Within PBEsol, harmonic, NaLi2CaF5 (P4/mmm) is found to have a lowest optical phonon at Γ (negative if imaginary) by PBEsol of -72 cm⁻¹, a highest phonon at Γ without the LO shift by PBEsol of 573 cm⁻¹, a lowest phonon among the waves that double the cell (negative if imaginary) by PBEsol of -79 cm⁻¹, a most imaginary phonon (negative, or 0 if there is none) by PBEsol of -79 cm⁻¹ and a top of the phonon spectrum by PBEsol of 646 cm⁻¹.
Within PBEsol, harmonic, intermetallic BaHg2Pb2 (No. 139) (element: Ba) is found to have a lowest optical phonon at Γ (negative if imaginary) by PBEsol of 24 cm⁻¹, a highest phonon at Γ without the LO shift by PBEsol of 128 cm⁻¹, a lowest phonon among the waves that double the cell (negative if imaginary) by PBEsol of 21 cm⁻¹, a most imaginary phonon (negative, or 0 if there is none) by PBEsol of 0 cm⁻¹, a top of the phonon spectrum by PBEsol of 133 cm⁻¹ and a mean phonon frequency by PBEsol of 63 cm⁻¹.
zinc tin arsenide (ZnSnAs2) (No. 115) (element: Sn) was studied in PBEsol, harmonic, where its lowest optical phonon at Γ (negative if imaginary) by PBEsol equals 57 cm⁻¹, its highest phonon at Γ without the LO shift by PBEsol equals 237 cm⁻¹, its lowest phonon among the waves that double the cell (negative if imaginary) by PBEsol equals 44 cm⁻¹, its most imaginary phonon (negative, or 0 if there is none) by PBEsol equals 0 cm⁻¹, its top of the phonon spectrum by PBEsol equals 244 cm⁻¹ and its mean phonon frequency by PBEsol equals 154 cm⁻¹.
Within PBEsol, harmonic, potassium aluminum telluride (KAlTe2) (No. 122) is found to have a lowest optical phonon at Γ (negative if imaginary) by PBEsol of 33 cm⁻¹, a highest phonon at Γ without the LO shift by PBEsol of 332 cm⁻¹, a lowest phonon among the waves that double the cell (negative if imaginary) by PBEsol of -24 cm⁻¹, a most imaginary phonon (negative, or 0 if there is none) by PBEsol of -24 cm⁻¹ and a top of the phonon spectrum by PBEsol of 354 cm⁻¹.
intermetallic Sr2Pd3Ag (No. 194) was studied in PBEsol, harmonic, where its lowest optical phonon at Γ (negative if imaginary) by PBEsol equals 57 cm⁻¹, its highest phonon at Γ without the LO shift by PBEsol equals 196 cm⁻¹, its lowest phonon among the waves that double the cell (negative if imaginary) by PBEsol equals 30 cm⁻¹, its most imaginary phonon (negative, or 0 if there is none) by PBEsol equals 0 cm⁻¹, its top of the phonon spectrum by PBEsol equals 196 cm⁻¹ and its mean phonon frequency by PBEsol equals 112 cm⁻¹.
Within PBEsol, harmonic, intermetallic Li8SrSn (No. 160) (element: Sr) is found to have a lowest optical phonon at Γ (negative if imaginary) by PBEsol of 45 cm⁻¹, a highest phonon at Γ without the LO shift by PBEsol of 358 cm⁻¹, a lowest phonon among the waves that double the cell (negative if imaginary) by PBEsol of 26 cm⁻¹, a most imaginary phonon (negative, or 0 if there is none) by PBEsol of 0 cm⁻¹, a top of the phonon spectrum by PBEsol of 378 cm⁻¹ and a mean phonon frequency by PBEsol of 212 cm⁻¹.